First-principles data

PBEsol ΔSCF on r2SCAN+rVV10 geometries run on a-Si3N4 with 4.3 NH2 sites and 4.3 NH sites per nm² of surface, Br atom (no bond to the surface; accepting 3 H bonds from N) of reacted HBr (split into Br (with no bond to the surface) and H (on N)), areal coverage of 0.86 per square nanometer (remark: not checked against measurements; one small patch, and a learned potential made the glass; the surface is metastable, as it has a lower form; other products may be lower) finished: Br 3d5/2 core-level shift (CLS) from the line of Br bound to H in gas-phase HBr = -5.87 eV
PBEsol ΔSCF on r2SCAN+rVV10 geometries run on adsorbate-free Cu(111), Br atom (bonded to 3 Cu of the surface; one of 2 alike) of reacted Br2 (split into 2 × Br (on Cu)), areal coverage of 1.14 per square nanometer (remark: not checked against measurements; other products may be lower) finished: Br 3d5/2 core-electron binding energy shift (ΔCEBE) from Br-bound Br in Br2 vapor, vacuum-referenced by adding the adsorbate-free surface's work function = -3.76 eV
RPBE ΔSCF on r2SCAN+rVV10 geometries run on adsorbate-free Ru(0001), Br atom (bonded to Ti, and to 3 Ru of the surface; one of 2 alike) of intact adsorbed TiBr4, areal coverage of 0.99 per square nanometer (remark: not checked against measurements; partly dissociated, with a bond stretched by over 18%) finished: Br 3d5/2 binding energy shift relative to Br bonded to Ti in gas-phase TiBr4 (work function of the adsorbate-free surface added) = -1.40 eV
HSE06 ΔSCF on r2SCAN+rVV10 geometries run on amorphous Al2O3 with 7.2 OH per nm², Br atom (bonded to Si; Br-Si 2.21 Å; one of 2 alike) of intact adsorbed SiBr4, coverage 0.90 per nm² (remark: not checked against measurements; one small patch, and a learned potential made the glass; the surface is metastable, as it has a lower form; at best metastable, as a reacted form is lower) finished: Br 3d5/2 core-level shift (CLS) from the line of Br bound to Si in gas-phase SiBr4 = -1.93 eV
HSE06 ΔSCF on r2SCAN+rVV10 geometries run on surface of dried amorphous SiO2, with exposed Si atoms under strain and 1.4 free OH per square nanometre, Br atom (in Br3Hf; bonded to Hf; one of 2 alike) of reacted HfBr4 (split into Br3Hf (on O and Si) and Br (on Si)), areal coverage of 0.69 per square nanometer (remark: not checked against measurements; one small patch, and a learned potential made the glass; the surface is metastable, as it has a lower form; other products may be lower) finished: Br 3d5/2 core-level shift (CLS) from the line of Br bound to Hf in gas-phase HfBr4 = -1.68 eV
PBEsol ΔSCF on r2SCAN+rVV10 geometries run on clean RuAl(110) slab, Br atom (bonded to 2 Ru and Al of the surface; one of 2 alike) of reacted SiBr4 (split into BrSi (on Ru), 2 × Br (on Al and Ru) and Br (on Ru)), areal coverage of 1.00 per square nanometer (remark: not checked against measurements; other products may be lower) finished: Br 3d5/2 binding energy shift relative to Br bonded to Si in gas-phase SiBr4 (work function of the adsorbate-free surface added) = -2.57 eV
PBEsol ΔSCF on r2SCAN+rVV10 geometries run on clean NiSi(010) (Pnma setting, b the shortest axis), Br atom (in Br3Si; bonded to Si, and to Ni of the surface) of reacted SiBr4 (split into Br3Si (on Ni and Si) and Br (on Si)), areal coverage of 0.89 per square nanometer (remark: not checked against measurements; the thin slab distorts; the surface is metastable, as it has a lower form; other products may be lower) finished: Br 3d5/2 binding energy shift relative to Br bonded to Si in gas-phase SiBr4 (work function of the adsorbate-free surface added) = -2.11 eV
PBEsol ΔSCF on r2SCAN+rVV10 geometries run on Mo(110), with half a layer of O in threefold hollows (2×1), Br atom (bonded to Hf, and to Mo of the surface) of intact adsorbed HfBr4, coverage 0.89 per nm² (remark: not checked against measurements; partly dissociated, with a bond stretched by over 18%) finished: Br 3d5/2 binding energy shift relative to Br bonded to Hf in gas-phase HfBr4 (work function of the adsorbate-free surface added) = -1.81 eV
PBEsol ΔSCF on r2SCAN+rVV10 geometries run on Si(100)-(2×1):H,OH with one of each on every dimer and all OH along the same edge of the row, Br atom (bonded to Hf; one of 4 alike) of intact adsorbed HfBr4, areal coverage of 0.85 per square nanometer (remark: not checked against measurements) finished: Br 3d5/2 core-level shift (CLS) from the line of Br bound to Hf in gas-phase HfBr4 = -2.15 eV
PBEsol ΔSCF on r2SCAN+rVV10 geometries run on bare Ir(111), Br atom (in Br2Si; bonded to Si) of reacted SiBr4 (split into Br2Si (on Ir) and 2 × Br (on Ir)), coverage 0.98 per nm² (remark: not checked against measurements; other products may be lower) finished: Br 3d5/2 binding energy shift relative to Br bonded to Si in gas-phase SiBr4 (work function of the adsorbate-free surface added) = -1.76 eV
HSE06 ΔSCF on r2SCAN+rVV10 geometries run on hydroxylated monoclinic HfO2(-111) surface (2.3 terminal OH/nm², 2.3 bridging OH/nm²), Br atom (bonded to Hf, and to Hf of the surface; one of 3 alike) of intact adsorbed HfBr4, areal coverage of 0.76 per square nanometer (remark: not checked against measurements; at best metastable, as a reacted form is lower; a bond of the surface opens) finished: Br 3d5/2 core-level shift (CLS) from the line of Br bound to Hf in gas-phase HfBr4 = -2.25 eV
HSE06 ΔSCF on r2SCAN+rVV10 geometries run on bare AlN(10-10), Br atom (bonded to Al of the surface) of reacted HBr (split into Br (on Al) and H (on N)), coverage 1.08 per nm² (remark: not checked against measurements; other products may be lower) finished: Br 3d5/2 core-level shift (CLS) from the line of Br bound to H in gas-phase HBr = -3.76 eV
r2SCAN ΔSCF on r2SCAN+rVV10 geometries run on clean (001) face of TiSi2 in the C54 structure, Br atom (bonded to Ti of the surface) of reacted HBr (split into Br (on Ti) and H (on Si and Ti)), areal coverage of 0.64 per square nanometer (remark: not checked against measurements; the thin slab distorts; the surface is metastable, as it has a lower form; other products may be lower) finished: Br 3d5/2 binding energy shift relative to Br bonded to H in gas-phase HBr (work function of the adsorbate-free surface added) = -5.10 eV, Br 3d5/2 initial-state shift vs. H-bound Br in HBr(g), adsorbate-free surface work function added = -1.52 eV, final-state contribution to the Br 3d5/2 core-level shift relative to Br bonded to H in gas-phase HBr, with the work function of the adsorbate-free surface added = -3.58 eV